Simulation summary

DFT (r2SCAN) run on Cr23C6-type B₆Co₂₃, dilute Ti_Co (remark: with a chemical potential of 0.0 eV for the replaced atom) finished: heat of solution from its element = -2.03 eV
DFT (r2SCAN) run on Co₂N (space group Pnnm, no. 58), dilute Cu impurity (remark: it replaces Co; with a chemical potential of 0.0 eV for the replaced atom) finished: heat of solution from its element = 0.52 eV
r2SCAN+rVV10 run on Bi₂In₂Y₅ (space group Cmce, no. 64), dilute Cu impurity (remark: it replaces In; with a chemical potential of -1.31 eV for the replaced atom) finished: heat of solution from its element = 0.08 eV
r2SCAN+rVV10 run on gray antimony (Sb), dilute Pt impurity (remark: it replaces Sb) finished: heat of solution from its element = 0.06 eV, heat of solution at saturation = 1.65 eV, change of volume = -27.8 Å³ per solute atom